formula & space group & method & result \\
\hline
SeO2 & Cc & r2SCAN and r2SCAN+rVV10 & highest linear electro-optical (Pockels) coefficient 13.2 pm/V; (n³r)_max 96.6 pm/V; maximum electro-optic figure of merit n³r/ε (ε along the field) 10.6 pm/V \\
Zn2Sc2O5 & R3m & r2SCAN & highest linear electro-optical (Pockels) coefficient 1.32 pm/V; (n³r)_max 11.2 pm/V; maximum electro-optic figure of merit n³r/ε (ε along the field) 0.71 pm/V \\
orthorhombic lithium cadmium tin sulfide Li2CdSnS4 & Pmn21, no. 31 & r2SCAN & highest linear electro-optical (Pockels) coefficient 2.27 pm/V; (n³r)_max 22.8 pm/V; maximum electro-optic figure of merit n³r/ε (ε along the field) 2.92 pm/V \\
tetragonal magnesium mercury zinc selenide Mg2HgZnSe4 & I-42m, no. 121 & r2SCAN and r2SCAN+rVV10 & highest linear electro-optical (Pockels) coefficient 5.27 pm/V; (n³r)_max 78.6 pm/V; maximum electro-optic figure of merit n³r/ε (ε along the field) 8.04 pm/V \\
tetragonal copper aluminum bromide CuAlBr4 & P-42c, no. 112 & r2SCAN and r2SCAN+rVV10 & highest linear electro-optical (Pockels) coefficient 1.70 pm/V; (n³r)_max 11.1 pm/V; maximum electro-optic figure of merit n³r/ε (ε along the field) 2.31 pm/V \\
triclinic SrCaAl2Si2N6 & P1, no. 1 & r2SCAN & highest linear electro-optical (Pockels) coefficient 1.72 pm/V; (n³r)_max 16.1 pm/V; maximum electro-optic figure of merit n³r/ε (ε along the field) 1.36 pm/V \\
rhombohedral magnesium indium niobium oxide Mg2InNbO6 & R3, no. 146 & r2SCAN & highest linear electro-optical (Pockels) coefficient 7.67 pm/V; (n³r)_max 63.6 pm/V; maximum electro-optic figure of merit n³r/ε (ε along the field) 3.28 pm/V \\
tetragonal AgAlSiS4 & I-4, no. 82 & r2SCAN & highest linear electro-optical (Pockels) coefficient 2.84 pm/V; (n³r)_max 31.2 pm/V; maximum electro-optic figure of merit n³r/ε (ε along the field) 4.24 pm/V \\
LaP2 & Cc & r2SCAN & highest linear electro-optical (Pockels) coefficient 2.57 pm/V; (n³r)_max 124 pm/V; maximum electro-optic figure of merit n³r/ε (ε along the field) 5.77 pm/V \\
rhombohedral ordered CdSe0.25S0.75 & R3m, no. 160 & r2SCAN and r2SCAN+rVV10 & highest linear electro-optical (Pockels) coefficient 3.90 pm/V; (n³r)_max 53.5 pm/V; maximum electro-optic figure of merit n³r/ε (ε along the field) 5.84 pm/V \\
Na4Al3Ge3O12Br & P-43n & r2SCAN & highest linear electro-optical (Pockels) coefficient 0.65 pm/V; (n³r)_max 2.38 pm/V; maximum electro-optic figure of merit n³r/ε (ε along the field) 0.47 pm/V; refractive index 1.541 \\
LiAsSe2 & Cc & r2SCAN & highest linear electro-optical (Pockels) coefficient 24.4 pm/V; (n³r)_max 877 pm/V; maximum electro-optic figure of merit n³r/ε (ε along the field) 47.0 pm/V \\